Calculated properties

According to MACE-MPA-0 (machine-learned potential), ordered Zr$_{0.5}$Hf$_{0.5}$O$_{2}$ (P-4m2, no. 115) has a volume per atom of 11.5 A^3/atom.